Computed values

luzonite AlGa₃As₄, Rh-on-Al substitution, an ordered alloy by DFT-r2SCAN => d_min(Rh–As), q = +2 2.38 Å, off-center distance of the Rh dopant, charge state +2 0.02 Å, d_min(Rh–As), q = +1 2.39 Å, off-center distance of the Rh dopant, charge state +1 0.09 Å, d_min(Rh–As), q = -2 2.39 Å, off-center distance of the Rh dopant, charge state -2 0.20 Å
Al₄Sb₃As in P-43m, Rh-on-Al substitution, an ordered alloy by DFT-HSE06 => d_min(Rh–As), q = 0 2.45 Å, off-center distance of the Rh dopant, charge state 0 0.27 Å, d_min(Rh–As), q = -1 2.44 Å, off-center distance of the Rh dopant, charge state -1 0.32 Å, d_min(Rh–As), q = -2 2.46 Å, off-center distance of the Rh dopant, charge state -2 0.22 Å